Q: What does DFT (PBEsol) give for Ag₂Cu₃Zn (P4/mmm, tetragonal)?
A: The lowest q = 0 optical phonon frequency ν_opt (minus sign if imaginary) is 80.08 1/cm.

Task: estimate the PET-OMat-S (machine-learned potential) result for MoTiSi₃C₅ (P3m1, trigonal).
Answer: lowest q = 0 optical phonon frequency ν_opt (minus sign if imaginary) 75.89 1/cm

Task: estimate the Tersoff (force field) result for 4H-SiC (P6₃mc, hexagonal).
Answer: lowest q = 0 optical phonon frequency ν_opt (minus sign if imaginary) 215.6 1/cm

Q: What does MACE-MPA-0 (machine-learned potential) give for HfNbN (Pmn2₁, orthorhombic)?
A: The lowest q = 0 optical phonon frequency ν_opt (minus sign if imaginary) is 92.28 1/cm.

Q: What does DFT (PBEsol) give for CoPt₃ (I4/mmm, tetragonal)?
A: The lowest q = 0 optical phonon frequency ν_opt (minus sign if imaginary) is 108.7 1/cm.

Q: What does PET-OMat-S (machine-learned potential) give for SnSeTe (C2/m, monoclinic) (on the lattice of PtSeTe)?
A: The lowest q = 0 optical phonon frequency ν_opt (minus sign if imaginary) is 36.78 1/cm.

Task: estimate the r2SCAN meta-GGA result for TiIrAl₅ (P4/mmm, tetragonal).
Answer: lowest q = 0 optical phonon frequency ν_opt (minus sign if imaginary) 147.8 1/cm

Task: estimate the r2SCAN meta-GGA result for scheelite-type BaWO₄ (I4₁/a, tetragonal) (-3% biaxial strain in the (001) plane, other dimensions held).
Answer: lowest q = 0 optical phonon frequency ν_opt (minus sign if imaginary) 55.93 1/cm, ⟨ε_∞⟩ 3.403, polarization-averaged long-wavelength refractive index 1.845 and birefringence n_∥ − n_⊥ relative to the optic axis 0.007
When unstrained BaWO4 (tetragonal, I41/a) is measured, the refractive index is 1.84 (at 1064 nm).

Q: What does DFT (PBEsol) give for In₄GaAs₃Sb₂ (R3m, rhombohedral) (at 6 GPa)?
A: The lowest q = 0 optical phonon frequency ν_opt (minus sign if imaginary) is 16.95 1/cm.

Q: What does DFT (PBEsol) give for B2 CoFe (-2% biaxial strain in the (111) plane)?
A: The lowest q = 0 optical phonon frequency ν_opt (minus sign if imaginary) is 247.4 1/cm.

Task: estimate the DFT (PBEsol) result for Al₂ZrTi (P4mm, tetragonal).
Answer: lowest q = 0 optical phonon frequency ν_opt (minus sign if imaginary) 123.1 1/cm

Q: What does AM05 give for NaLi2BrI2 (I4/mmm) (at 1 GPa)?
A: The lowest q = 0 optical phonon frequency ν_opt (minus sign if imaginary) is 44.86 1/cm, the ⟨ε_∞⟩ is 3.774, the polarization-averaged long-wavelength refractive index is 1.943 and the birefringence n_∥ − n_⊥ relative to the optic axis is -0.025.

Task: estimate the DFT (PBEsol) result for Sr₂Au₂ZnSi₅ (Amm2, orthorhombic) (+1% uniaxial strain along [100], other dimensions held).
Answer: lowest q = 0 optical phonon frequency ν_opt (minus sign if imaginary) 69.27 1/cm

Task: estimate the PET-OMat-S (machine-learned potential) result for Nb₃Ge₅As (C2, monoclinic).
Answer: lowest q = 0 optical phonon frequency ν_opt (minus sign if imaginary) 108.6 1/cm

Task: estimate the MACE-MPA-0 (machine-learned potential) result for Hf₄PtCo (P4/mmm, tetragonal).
Answer: lowest q = 0 optical phonon frequency ν_opt (minus sign if imaginary) 53.33 1/cm

Q: What does DFT-LDA give for Ga2AlSbTe3 (Cm)?
A: The lowest q = 0 optical phonon frequency ν_opt (minus sign if imaginary) is 29.54 1/cm.